{"formula": "Al2SiO5", "sg": "Cmcm", "case": "(0 0 1) face, 9.1 Å slab", "xc": "DFT (PBE)", "E_vac − E_CBM [eV]": 2.7}
{"formula": "zinc-blende SiGe", "sg": "F-43m", "case": "(110) surface, 5.9 Å film, hydrogen-capped", "xc": "BLYP", "E_vac − E_CBM [eV]": 3.0}
{"formula": "GaAl2Sb2As", "sg": "Imm2", "case": "(1 0 0) face, 4.3 Å slab", "xc": "DFT (PBE)", "E_vac − E_CBM [eV]": 3.7}
{"formula": "HfTiO4", "sg": "P-42_1m", "case": "(1 0 0) face, 9.3 Å slab", "xc": "DFT-LDA", "E_vac − E_CBM [eV]": 4.8}
{"formula": "InGaS2", "sg": "P6_3mc", "case": "freestanding sheet, 1-layer", "xc": "rVV10", "remark": "doubtful", "E_vac − E_CBM [eV]": 5.0}
{"formula": "MgCd3S2Se2", "sg": "Cm", "case": "(010) surface, 6.3 Å film", "xc": "DFT (PBE)", "E_vac − E_CBM [eV]": 3.9}
{"formula": "alpha-quartz SiO2", "sg": "P3221", "case": "(0001) surface, 5.5 Å film", "xc": "HSE06 hybrid DFT", "E_vac − E_CBM [eV]": 4.5, "measured": "SiO2 (amorphous): electron affinity 0.9 eV (300 K, approximate)"}
{"formula": "GeSi3", "sg": "R3m", "case": "(11-20) face, d_slab = 7.8 Å, hydrogen termination", "xc": "DFT (PBE)", "E_vac − E_CBM [eV]": 3.4}
{"formula": "Ga2TeSe", "sg": "P3m1", "case": "freestanding sheet, 2-layer-thick film", "xc": "PBE+D3", "E_vac − E_CBM [eV]": 3.9}
{"formula": "Cd3Zn2S5", "sg": "Cm", "case": "(0 1 0) face, 4.0 Å slab", "xc": "r²SCAN+D3(BJ)", "E_vac − E_CBM [eV]": 3.6}
{"formula": "SnSi2Ge3", "sg": "I-4m2", "case": "(100) surface, 4.0 Å film, hydrogen-capped", "xc": "DFT (PBE)", "E_vac − E_CBM [eV]": 3.3}
{"formula": "GeSnO4", "sg": "P2_1/c", "case": "(0 0 1) face, 10.3 Å slab", "xc": "DFT (PBEsol)", "E_vac − E_CBM [eV]": 6.2}
{"formula": "layered hexagonal AlN", "sg": "P6_3/mmc", "case": "(10-10) face, 17.2 Å slab", "xc": "PBEsol+D3(BJ)", "E_vac − E_CBM [eV]": 2.7, "measured": "AlN (phase not stated): electron affinity 1.9 eV (clean surface, approximate)"}
{"formula": "TiWO5", "sg": "Pmn21", "case": "(100) surface, 7.6 Å film", "xc": "DFT (PBE)", "E_vac − E_CBM [eV]": 4.6}
{"formula": "MgZnTe2", "sg": "P3m1", "case": "(11-20) face, 6.6 Å slab", "xc": "HSE06@PBE", "E_vac − E_CBM [eV]": 3.1}
{"formula": "nantokite (CuCl)", "case": "(1 1 0) face, 9.6 Å slab", "xc": "HSE06+D3(BJ)", "E_vac − E_CBM [eV]": 3.8}
{"formula": "RbNaHI", "sg": "P4mm", "case": "(1 1 0) face, 6.1 Å slab", "xc": "AM05", "E_vac − E_CBM [eV]": 0.6}
{"formula": "altaite (PbTe)", "case": "(0 0 1) face, 16.1 Å slab", "xc": "WC", "E_vac − E_CBM [eV]": 3.9, "measured": "PbTe (Fm-3m): electron affinity 4.7 eV"}
{"formula": "Ag3AuS2", "sg": "R32", "case": "(0001) surface, 8.2 Å film", "xc": "HSE06@PBE", "E_vac − E_CBM [eV]": 4.7}
{"formula": "Bi2Te2S", "sg": "R3m", "case": "freestanding sheet, 1-layer", "xc": "r2SCAN meta-GGA", "remark": "doubtful", "E_vac − E_CBM [eV]": 4.0}
{"formula": "NaLuS2", "sg": "R-3m", "case": "(11-20) face, 7.7 Å slab", "xc": "HSE06@PBE", "E_vac − E_CBM [eV]": 2.1}
{"formula": "Zn2SSe", "sg": "R3m", "case": "(11-20) face, 7.8 Å slab", "xc": "DFT (PBEsol)", "E_vac − E_CBM [eV]": 3.7}
{"formula": "InGaSe2", "sg": "P3m1", "case": "freestanding sheet, 1-layer", "xc": "HSE06@PBE", "remark": "doubtful", "E_vac − E_CBM [eV]": 3.9}
{"formula": "tetragonal SiS2", "sg": "I-42d", "case": "(1 1 0) face, 13.6 Å slab", "xc": "HSEsol", "E_vac − E_CBM [eV]": 4.1}
{"formula": "Li2ClF", "sg": "P4/mmm", "case": "(1 1 0) face, 7.1 Å slab", "xc": "AM05", "E_vac − E_CBM [eV]": 0.5}
{"formula": "TiO2-B", "case": "(1 0 0) face, 11.6 Å slab", "xc": "PBE+U", "E_vac − E_CBM [eV]": 3.8, "measured": "TiO2 (phase not stated): electron affinity 4.1 eV (from conduction band minimum versus vacuum)"}
{"formula": "InGaAsP", "sg": "P3m1", "case": "(11-20) face, 4.1 Å slab", "xc": "PBE0@PBE", "E_vac − E_CBM [eV]": 3.1}
{"formula": "monoclinic In2Ge2O7", "case": "(1 1 0) face, 16.0 Å slab", "xc": "DFT-LDA", "E_vac − E_CBM [eV]": 6.2}
{"formula": "SnGe", "sg": "R-3m", "case": "(11-20) face, d_slab = 8.8 Å, hydrogen termination", "xc": "DFT (PBEsol)", "E_vac − E_CBM [eV]": 4.1}
{"formula": "ScAgP2S6", "sg": "P-31c", "case": "freestanding sheet, 2-layer-thick film", "xc": "HSE06 hybrid DFT", "E_vac − E_CBM [eV]": 3.7}
{"formula": "BiS2", "sg": "C2/m", "case": "(0 0 1) face, 22.0 Å slab", "xc": "DFT (PBEsol)", "E_vac − E_CBM [eV]": 3.9}
{"formula": "Ga5AsSb4", "sg": "Imm2", "case": "(1 0 0) face, 4.3 Å slab", "xc": "WC", "E_vac − E_CBM [eV]": 3.8}